DFT results

Al(C2H5)3F adsorbed on Al-terminated γ-TiAl(110); RPBE//rev-vdW-DF2 (remark: the same calculation in rev-vdW-DF2 missed its lab check); formation energy (against Al(s), CH4(g), HF(g) and H2(g)) 3.22 eV
Cl on O's site in amorphous In2O3, at an O site originally bonded to In at 2.05 Å, In at 2.11 Å, In at 2.20 Å, In at 2.23 Å, Fermi level at the conduction band minimum, against ½Cl2 and ½O2; HISS (remark: a learned potential made the glass; not checked against measurements; one site in one model; the ion has left its site, so it's more like an interstitial near a neutral vacancy); formation energy (charge -1) 3.90 eV
Mo(NH₃)F₃ adsorbate on the mixed molybdenum/nitrogen termination of beta-Mo₂N(001); r²SCAN+rVV10//rev-vdW-DF2 (remark: the same calculation in rev-vdW-DF2 missed its lab check); formation energy (against Mo(s), HF(g), NH3(g) and H2(g)) -5.07 eV
one added water molecule (whole or as two hydroxyls) in amorphous In-Zn oxide (In:Zn = 1:2), at a site beside a void where it rests at charge 0 as two hydroxyls, with O bonded to Zn at 1.96 Å, Zn at 1.99 Å, In at 2.21 Å, and O bonded to Zn at 1.95 Å, Zn at 2.11 Å, Fermi level at the conduction band minimum, against water vapour; HISS (remark: a learned potential made the glass; not checked against measurements, and a related check on crystals missed; without dispersion; one site in one model); formation energy (charge 0) -0.91 eV
interstitial F in amorphous InGaZnO4 (cooled at 3 K/ps), at a site where it rests at charge -1 as a fluoride ion, with F bonded to Zn at 2.05 Å, Zn at 2.20 Å, In at 2.31 Å, In at 2.51 Å, Fermi level at the conduction band minimum, against ½F2; DD-PBE0 (remark: a learned potential made the glass; not checked against measurements; one site in one model; includes a lasting rearrangement of the glass); formation energy (charge -1) -3.40 eV
CH2C(O)CHCHCHCH adsorbed on Ir(211); optB88-vdW//rev-vdW-DF2 (remark: the same calculation in rev-vdW-DF2 missed its lab check); formation energy (against CH4(g), H2O(g) and H2(g)) 4.29 eV
TaHCp2(NH) adsorbed on N-terminated ε-TaN(10-11); rev-vdW-DF2 (remark: this method missed its lab check); formation energy (against Ta(s), CH4(g), NH3(g) and H2(g)) 6.77 eV
CCC(C)O adsorbed on the Mo(110) surface; rev-vdW-DF2 (remark: this method missed its lab check); formation energy (against CH4(g), H2O(g) and H2(g)) 4.36 eV